| crystal | system | method | remark | quadrupole coupling C_Q of ⁶⁷Zn [MHz] | field-gradient asymmetry η |
|---|---|---|---|---|---|
| amorphous In-Ga-Zn oxide (In:Ga:Zn = 5:1:6) | Zn atom (bonded to 4 O at 1.95 to 2.00 Å), defect-free, quenched sample 4 | DFT (r2SCAN) | such values missed their lab check; a learned potential made the glass | 21.2 | 0.69 |